Formula & Space group & Case & Theory & Work function φ [eV] \\
\hline
Ca1 Cu1 La1 Ni1(010) & #38 & 3.9 Å thin film & vdW-DF-cx & 1.87 \\
Al3 Ti2 Zn1(100) & #65 & 3.8 Å thin film & r²SCAN & 4.17 \\